Calculated properties

1. monoclinic ZrO2 (P21/c), Al on Zr's site next to interstitial F, charge -1, spin 1/2, about C1 symmetry, nucleus: O with 3 Zr at 2.06 to 2.15 Å, 2.49 Å from the atom with the most spin: HSE06 (remark: this charge is never the stable one) net p spin on the atom (in its PAW sphere) 0.029 electrons
2. bare bixbyite In2O3(111), F atom (bonded to Mo; one of 4 alike) of intact adsorbed MoF6, coverage 0.56 per nm²: HSE06 ΔSCF on r²SCAN+rVV10 geometries (remark: not checked against measurements; partly dissociated, with a bond stretched by over 18%; at best metastable, as a reacted form is lower; a bond of the surface opens) core-level F 1s binding-energy shift (relative to F bonded to Mo in gaseous MoF6) -3.65 eV
3. hydroxylated α-cristobalite SiO2(101) (single silanols, 4.9 OH/nm²), band of the C-C stretch of CH3 bonded to C (mixed with the rock of CH3 bonded to C; the higher in wavenumber of 2 such; 2 modes per cell) at the reacting site after the step O-SiMe3* + [AlMe2(OiPr)]2 → O-Al2Me3(OiPr)2* + SiMe4 (earlier: SiMe3(NMe2) binds at O-H and loses NMe2 as HNMe2), simulation cell of 1.6 nm²: PBEsol (remark: not checked against measurements; the product may have lower forms; rough, from few k-points) infrared intensity (per cell, summed over both in-plane directions) 22 km/mol
4. fluorinated monoclinic HfO2(-111), with 18.3 F per nm², one impact of a neutral 25 eV F atom, incident along the normal, aimed at a point 0.1 Å from the highest Hf atom, on a line that passes 0.54 Å from F 1.8 Å above the top and 0.10 Å from Hf at the top, slab at 0 K, at the moment of the greatest force on the projectile: r2SCAN (remark: not checked against measurements; one trajectory, not a mean) potential energy (relative to the slab at rest and the projectile far away) 10.65 eV
5. the aqueous oxidation of the Si-H bond of Si(SiH3)F2-H (a cluster model of silicon) by H2O2 with F⁻, 3 further explicit waters, etchant at 1 mol/L, its parts already together, multistep oxidation: ωB97M-V/C-PCM//B3LYP-D4 (remark: this method missed its lab check; the change with temperature is unreliable) log10 of the Eyring rate per bond in s⁻¹ (80 °C, 1 mol/L of preassociated etchant) 1.0
6. the reaction Al(CH3)F2* → AlF2* + CH3* on Pt(111): non-spin-polarized r²SCAN+rVV10//rev-vdW-DF2 in VASP (remark: the same calculation in rev-vdW-DF2 missed its lab check; these minima needn't be the lowest) forward barrier from the local minimum just before the transition state 0.104 eV, reverse barrier from the local minimum just after the transition state 0.460 eV
7. initially clean Ag(111) after adsorption of 6.9 Br atoms per nm², removal of one surface atom as AgBr(g), cell area 0.86 nm²: rev-vdW-DF2//r²SCAN+rVV10 (remark: not checked against measurements; a rebuilt layer, which a real surface needn't reach; an upper bound) removal energy (at the easiest site found, with any ligands taken from the surface) 1.91 eV
8. monoclinic gallium oxide, Zn-Ti pair (Zn_Ga–Ti_Ga), charge +1, spin 1/2, on the Ga site with 4 O at a mean 1.84 Å and the Ga site with 6 O at a mean 2.00 Å, about C1 symmetry, nucleus: Ga with 4 O at 1.81 to 1.91 Å, 1.91 Å from the atom with the most spin: DD-PBE0 on HSE06 geometries quadrupole coupling eQVzz/h of ⁶⁹Ga 31.5 MHz, net spin on the atom (in its Voronoi cell) -0.006 electrons
9. silicon carbide (F-43m), Si-site Ti in the core of the 90° Si-core Shockley partial, Burgers vector 1/6⟨112⟩, line along ⟨110⟩, glide plane (111), core structure: glide set, with the double-period reconstruction, one defect per 12.3 Å of line: HSE06 on r²SCAN geometries (remark: not checked against measurements) most stable charge state (at the core, Fermi level at mid-gap) 0.00 e, most stable charge state (in the bulk, Fermi level at mid-gap) 0.00 e, transition level above the bulk valence band (+2/0, at the core) 1.06 eV
10. Hf(HBr)NBr3* → HfNBr3* + HBr* on Hf/N-terminated HfN(100): r²SCAN+rVV10//rev-vdW-DF2 (remark: the same calculation in rev-vdW-DF2 missed its lab check; freeing the products takes more than this barrier; only an estimate, as no saddle converged; a reactant or product has no intact minimum) activation barrier from the adsorbed reactant 0.28 eV
11. bare Ru(0001) surface, band of the rock of CH3 bonded to N (the highest in wavenumber of 3 such; one mode per cell) at the reacting site after the step SiMe3* → SiMe2* + Me* (earlier: SiMe3(NMe2) dissociates at its bond to NMe2), simulation cell of 1.0 nm²: rev-vdW-DF2 (remark: not checked against measurements; the product may have lower forms) infrared intensity (per cell, field normal to the surface) 2.3 km/mol
12. pristine Mo(110), W atom (in Cl3OW; bonded to O and 3 Cl, and to 2 Mo of the surface) of reacted WOCl4 (split into Cl3OW (on Mo) and Cl (on Mo)), at a coverage of 0.89/nm²: r²SCAN+rVV10 (remark: other products may be lower) bond length W-O 1.82 Å, shortest bond length W-Cl 2.29 Å, longest bond length W-Cl 2.79 Å, shortest bond length W-Mo (to the surface) 2.58 Å, longest bond length W-Mo (to the surface) 2.63 Å, height above the adsorbate-free surface's top heavy atom 2.2 Å
13. additional B adatom on Ir(211) already carrying 3.7 B atoms/nm², A = 1.09 nm²: rev-vdW-DF2 net Bader charge on the adsorbate 0.32 e, work function change on adsorption -0.02 eV, highest harmonic wavenumber of the adsorbate 574 cm-1
14. wurtzite AlN with 12.5% In and 12.5% La on the cation sublattice, stress-free, single Al36In6La6N48 special quasirandom structure, lowest-barrier path found without constraints for polarization reversal in 48 formula units: r2SCAN (remark: not checked against measurements) switching barrier 40.1 meV per formula unit
15. cell of 16 BaO formula units in the NaCl structure with 1 Mg substituting for Ba, sp. gr. R3m, zero applied stress, pseudo-cubic basis with c ≥ b ≥ a: PBEsol (remark: not checked against measurements; the cell is polar, so this may be a frozen ferroelectric's response; includes local shifts around the defects) ionic polarization from formal charges 12.5 μC/cm²
16. gaseous GeCl2(NEtMe), name: dichloro(ethylmethylamido)germanium: CCSD(T)//ωB97X-D3(BJ) (remark: not checked against measurements; the ion is at best metastable) adiabatic ionization energy 7.20 eV
17. interfacial Zn at coincident Rh(111)/TiN(001), one solute atom per 1.00 nm², with TiN strained 2.4% and -0.8% to fit a 16:11 surface-cell match at 4.3° rotation: PBEsol (remark: not checked against measurements; an idealized interface, with no sites tried inside the TiN) segregation energy from a substitutional site in bulk Rh (negative if bound) (most stable site) -0.23 eV
18. bare GaN(10-10), ordered monolayer of the thiol C7H8S (R-SH → RS* + H*, R = benzyl, H* on a surface anion), 2.43 molecules per nm², 2 per cell: BEEF-vdW on rev-vdW-DF2 geometries (remark: this kind of calculation missed its lab check; such changes were mostly too negative) change in work function on coating (the step in the vacuum level, with no band bending) -0.26 eV
19. gaseous Pt(CO)3(NH3), name: amminetricarbonylplatinum: binary-encounter-Bethe (BEB) theory on G0W0 levels//ωB97X-D3(BJ) (remark: not checked against measurements) electron-impact ionization rate coefficient (Maxwellian electrons, kT = 2 eV) 8.8e-16 m³/s, electron-impact ionization rate coefficient (Maxwellian electrons, kT = 3 eV) 5.5e-15 m³/s, electron-impact ionization rate coefficient (Maxwellian electrons, kT = 5 eV) 2.9e-14 m³/s, electron-impact ionization rate coefficient (Maxwellian electrons, kT = 10 eV) 1.4e-13 m³/s
20. hexagonal lanthanum oxide (P-3m1), Zr-Hf pair (Zr_La–Hf_La), charge +2, on the O site with 4 La at 2.37 to 2.45 Å, atom: Hf with 6 O at 2.11 to 2.16 Å, part of the defect: PBEsol ΔSCF on r²SCAN geometries (remark: such values missed their lab check, which had only other elements; the frozen core may make Hf's shifts 10 to 20% too large) core-level Hf 4f binding-energy shift (relative to Hf on La's site at charge +1) 0.11 eV
21. amorphous In-Ga-Zn oxide (In:Ga:Zn = 2:1:3), Zn atom (bonded to 5 O; 3.90 Å from the defect) at an O vacancy holding two H (charge 0; as two H on metals; the missing O was bonded to 3 In and 1 Zn; nearest metals In at 2.0 Å, Zn at 2.3 Å, In at 2.5 Å, In at 2.5 Å and Zn at 2.6 Å): r2SCAN (remark: not checked against measurements; a learned potential made the glass; with the core hole its sign may differ) initial-state Zn 1s binding-energy shift (relative to its element's mean in the defect-free film) -0.71 eV, initial-state Zn 1s binding-energy shift (relative to the same atom without the defect) -0.14 eV
22. gaseous MnBr(CO)5, name: bromopentacarbonylmanganese: G0W0@ωB97X-D3(BJ)//ωB97X-D3(BJ) (remark: not checked against measurements) binding energy of occupied level 7 (counted from the highest, with levels of like energy grouped) 15.4 eV, binding energy of occupied level 8 (counted from the highest, with levels of like energy grouped) 16.5 eV, binding energy of occupied level 9 (counted from the highest, with levels of like energy grouped) 17.0 eV, binding energy of occupied level 10 (counted from the highest, with levels of like energy grouped) 17.6 eV, binding energy of occupied level 11 (counted from the highest, with levels of like energy grouped) 19.6 eV, binding energy of occupied level 12 (counted from the highest, with levels of like energy grouped) 20.3 eV
23. H-covered AlN(0001), reaction B(C2H5)3(g) + H* → B(C2H5)2* + C2H6(g) (exchange with a surface group; the molecule's C atom bonds to the surface group's H atom, and the rest of the molecule stays on the surface) at a surface Al atom, 3/4-monolayer H on the top-layer atoms, 1.00 nm² in-plane cell: rev-vdW-DF2//r²SCAN+rVV10 (remark: not checked against measurements) activation barrier (from the adsorbed state) 1.26 eV, transition-state energy (relative to the separated reactants) 0.31 eV, reverse barrier (from the adsorbed products) 0.95 eV, overall barrier (largest rise from any state to a later one, desorption included) 1.26 eV
24. amorphous phase of As2Se3, reaction As-Se + H2 → As-H + H-Se of one molecule with one As-Se bond, one typical bond, r = 2.45 Å, θ(As–Se–As) = 85°, nearest neighbors of attacked As: 3 Se, of leaving Se: 2 As: PBE0-D3(BJ) on r²SCAN+rVV10 geometries (remark: not checked against measurements; a learned potential made the glass) energy of the molecule beside the bond before it reacts (relative to the free gas and the empty glass) 0.38 eV
25. F-43m InAs containing 5.6×10²⁰ cm⁻³ of Ca_In defects (3.12% of In sites), non-SOC calculation, ordered array of charge-neutral dopants, undoped r2SCAN+rVV10 cell parameters: r2SCAN (remark: the same calculation in HSE06 missed its lab check) computed change in the band gap on doping (between the host-like band edges) 0.105 eV
26. interstitial B at the coincidence interface of Si-terminated NiSi2(111) with Ta-terminated WC-type TaN(0001), one solute atom per 0.88 nm², matched at 7:12 surface cells, rotated by 10.9°, TaN strained by -1% and -1%: RPBE (remark: the same calculation in r2SCAN missed its lab check; an idealized interface, with no sites tried inside the TaN; the fracture surfaces are metastable; the conductor would break within itself first; a host atom has crossed to the other face) Rice-Wang change in the work of separation per solute atom (negative if embrittling) (solute on the NiSi2 fracture surface) 0.47 eV
27. clean ZrN(100) surface, ordered monolayer of the amine C18H39N (R-NH2 → RNH2*, R = octadecyl), 3.82 molecules/nm², 2 per cell: optB88-vdW on rev-vdW-DF2 geometries (remark: not checked against measurements; noisy by about 0.05 eV) work function of the uncoated surface 2.70 eV
28. neutral Si–N hydrolysis of Si(NH2)3-NH2 (Si3N4 cluster model) in water, without additional explicit water molecules, etchant 1 mol L⁻¹, associative route: ωB97M-V/SMD//B3LYP-D4 (remark: this method missed its lab check; ωB97M-V's Si-N barriers are far below those from measured etch rates) Gibbs energy barrier at 25 °C (largest rise from the reactants or any minimum reached first) 97.3 kJ/mol, log10 of the Eyring rate per bond in s⁻¹ (25 °C, in pure water) -4.2
29. reaction of H2O2 with Hf(OH)3–OHf(OH)3 (model compound for HfO2) in water that cleaves the Hf–O linkage but not the reagent's O–O bond, pathway with the entering group first bound to the metal, at 1 M etchant with 3 more explicit waters: LC-ωPBE-D3(BJ)/SMD//B3LYP-D4 (remark: this method missed its lab check; the metal has fewer neighbors than in many solids, so may react far more easily than its film; the metal may hold too few waters; ωB97M-V's barriers on metals are below measured ones; forms with a further bridge, which can be much lower, were left out) log10 of the Eyring rate per bond in s⁻¹ (25 °C, 1 mol/L of etchant) 2.7
30. α-alumina, As substituting for Al, M_tot = 0 μ_B at q = +2, M_tot = 1 μ_B at q = +1: r2SCAN (remark: one charge is never the lowest (negative U); from an extrapolated curve; such barriers missed their lab check, and real ones can be far lower) classical capture barrier from the configuration-coordinate curves (electron capture at charge +2) 0.58 eV
31. Cl-capped (001) face of silicon with 2×1 periodicity, band of the Ge-Si stretch of Si bonded to three Cl and Ge (mixed with the symmetric Si-Cl stretch of Cl bonded to Si; skeletal bend at Si bonded to three Cl and Ge; one mode per cell) at the reacting site after the step SiCl2(g) + Cl* → SiCl3* (at a surface Ge atom next to Ge), simulation cell of 2.4 nm²: r²SCAN+rVV10 (remark: not checked against measurements; the product may have lower forms) infrared intensity (per cell, field normal to the surface) 0.6 km/mol
32. InGaZnO4 (P2/m), Mg on Zn's site next to W on In's site, Ga and Zn ordered in rows, charge +1, spin 1, on the In site with 6 O at a mean 2.19 Å, about C1 symmetry, nucleus: W with 6 O at 2.02 to 2.12 Å, part of the defect and with the most spin: r²SCAN on HSE06 geometries (remark: transition-metal guests' couplings missed their lab check; sensitive to the k-mesh; rough, as it's sensitive to the k-mesh; the orbital term is left out, and may be large; the isotropic part lacks core polarization; in a test radical the isotropic part was over 25% off the all-electron value) axial ¹⁸³W hyperfine coupling b (A∥ = a + 2b) 14.2 MHz